Simulation summary

r²SCAN+rVV10 gives AlTa2Te4 (P21/c) an avg. Bader vol. (Al) of 10.5 Å^3, an avg. Bader vol. (Ta) of 16.2 Å^3 and an avg. Bader vol. (Te) of 35.5 Å^3.

r²SCAN+rVV10 gives the strontium hafnium chloride Sr$_{2}$HfCl$_{8}$ (C2/m) an avg. Bader vol. (Sr) of 19.0 Å^3, an avg. Bader vol. (Hf) of 11.3 Å^3 and an avg. Bader vol. (Cl) of 32.2 Å^3.

r²SCAN predicts that the La-Zn-Ga compound La$_{5}$Zn$_{4}$Ga (P4/mmm) has an avg. Bader vol. (La) of 25.6 Å^3, an avg. Bader vol. (Zn) of 27.1 Å^3 and an avg. Bader vol. (Ga) of 29.2 Å^3.

r²SCAN gives CsZnAcF6 (Imma) an avg. Bader vol. (Cs) of 36.0 Å^3, an avg. Bader vol. (Zn) of 9.0 Å^3, an avg. Bader vol. (Ac) of 21.9 Å^3 and an avg. Bader vol. (F) of 15.9 Å^3.

r²SCAN+rVV10 gives the barium yttrium indium selenide Ba$_{2}$YInSe$_{5}$ (Cmc2$_{1}$) an avg. Bader vol. (Ba) of 27.0 Å^3, an avg. Bader vol. (Y) of 15.5 Å^3, an avg. Bader vol. (In) of 20.0 Å^3 and an avg. Bader vol. (Se) of 35.6 Å^3.

r²SCAN predicts that the calcium copper tin sulfide CaCu$_{2}$SnS$_{4}$ (I-42m) has an avg. Bader vol. (Ca) of 15.1 Å^3, an avg. Bader vol. (Cu) of 15.2 Å^3, an avg. Bader vol. (Sn) of 18.7 Å^3 and an avg. Bader vol. (S) of 28.4 Å^3.

r²SCAN predicts that the zirconium nickel aluminum nitride Zr$_{3}$NiAl$_{2}$N (Fd-3m) has an avg. Bader vol. (Zr) of 15.0 Å^3, an avg. Bader vol. (Ni) of 22.9 Å^3, an avg. Bader vol. (Al) of 14.3 Å^3 and an avg. Bader vol. (N) of 12.0 Å^3.

r²SCAN+rVV10 predicts that the lanthanum gold oxide La$_{3}$AuO (Cmcm) has an avg. Bader vol. (La) of 25.5 Å^3, an avg. Bader vol. (Au) of 34.6 Å^3 and an avg. Bader vol. (O) of 13.5 Å^3.

r²SCAN+U predicts that the manganese vanadium oxide MnV$_{3}$O$_{9}$ (C2/c) has an avg. Bader vol. (Mn) of 7.8 Å^3, an avg. Bader vol. (V) of 7.7 Å^3 and an avg. Bader vol. (O) of 17.3 Å^3.

r²SCAN+rVV10 predicts that Sb$_{3}$SeI$_{7}$ (P3m1) has an avg. Bader vol. (Sb) of 23.2 Å^3, an avg. Bader vol. (Se) of 35.4 Å^3 and an avg. Bader vol. (I) of 45.6 Å^3.

r²SCAN predicts that the lanthanum ruthenium silicide La$_{2}$RuSi$_{3}$ (Fmmm) has an avg. Bader vol. (La) of 21.9 Å^3, an avg. Bader vol. (Ru) of 23.9 Å^3 and an avg. Bader vol. (Si) of 21.0 Å^3.

r²SCAN+rVV10 predicts that C2H2AgN7O4 (P212121) has an avg. Bader vol. (Ag) of 20.6 Å^3, an avg. Bader vol. (C) of 10.0 Å^3, an avg. Bader vol. (O) of 14.8 Å^3, an avg. Bader vol. (N) of 9.3 Å^3 and an avg. Bader vol. (H) of 4.5 Å^3.

r²SCAN gives LaVFe11 (Imm2) an avg. Bader vol. (La) of 19.6 Å^3, an avg. Bader vol. (V) of 11.3 Å^3 and an avg. Bader vol. (Fe) of 13.5 Å^3.

r²SCAN predicts that the scandium nickel germanide ScNi$_{9}$Ge$_{2}$ (P4/mmm) has an avg. Bader vol. (Sc) of 9.2 Å^3, an avg. Bader vol. (Ni) of 11.5 Å^3 and an avg. Bader vol. (Ge) of 12.4 Å^3.

r²SCAN predicts that Mg4Ta3NbN8 (R-3m) has an avg. Bader vol. (Mg) of 4.6 Å^3, an avg. Bader vol. (Ta) of 10.3 Å^3, an avg. Bader vol. (Nb) of 10.6 Å^3 and an avg. Bader vol. (N) of 13.3 Å^3.

r²SCAN predicts that MoPt2 (Cmcm) has an avg. Bader vol. (Mo) of 12.6 Å^3 and an avg. Bader vol. (Pt) of 16.4 Å^3.

r²SCAN predicts that the lithium thallium chloride Li$_{3}$TlCl$_{6}$ (R3) has an avg. Bader vol. (Li) of 3.8 Å^3, an avg. Bader vol. (Tl) of 17.8 Å^3 and an avg. Bader vol. (Cl) of 30.5 Å^3.

r²SCAN+U+rVV10 gives ordered Cs$_{0.5}$Rb$_{0.5}$FeI$_{4}$ (C2/m) an avg. Bader vol. (Cs) of 41.7 Å^3, an avg. Bader vol. (Rb) of 33.2 Å^3, an avg. Bader vol. (Fe) of 14.0 Å^3 and an avg. Bader vol. (I) of 54.2 Å^3.

r²SCAN+rVV10 predicts that C19H13BrO3S (P-1) has an avg. Bader vol. (C) of 10.5 Å^3, an avg. Bader vol. (H) of 6.3 Å^3, an avg. Bader vol. (O) of 17.0 Å^3, an avg. Bader vol. (S) of 6.9 Å^3 and an avg. Bader vol. (Br) of 35.1 Å^3.

r²SCAN predicts that Ti3WIr2 (Cmmm) has an avg. Bader vol. (Ti) of 9.1 Å^3, an avg. Bader vol. (W) of 19.6 Å^3 and an avg. Bader vol. (Ir) of 21.7 Å^3.

r²SCAN gives VMo2NiP4 (P-3m1) an avg. Bader vol. (V) of 9.6 Å^3, an avg. Bader vol. (Mo) of 13.6 Å^3, an avg. Bader vol. (Ni) of 9.7 Å^3 and an avg. Bader vol. (P) of 15.9 Å^3.

r²SCAN predicts that the uranium molybdenum silicide U$_{2}$Mo$_{3}$Si$_{4}$ (P2$_{1}$/c) has an avg. Bader vol. (U) of 19.5 Å^3, an avg. Bader vol. (Mo) of 16.1 Å^3 and an avg. Bader vol. (Si) of 16.1 Å^3.

r²SCAN predicts that the Sc-Cu-Zn compound ScCu$_{2}$Zn$_{4}$ (I4/mmm) has an avg. Bader vol. (Sc) of 11.6 Å^3, an avg. Bader vol. (Cu) of 13.5 Å^3 and an avg. Bader vol. (Zn) of 15.2 Å^3.

r²SCAN+U gives Rb2TlFeO4 (I-4, tetragonal) an avg. Bader vol. (Rb) of 24.9 Å^3, an avg. Bader vol. (Tl) of 20.2 Å^3, an avg. Bader vol. (Fe) of 10.1 Å^3 and an avg. Bader vol. (O) of 17.1 Å^3.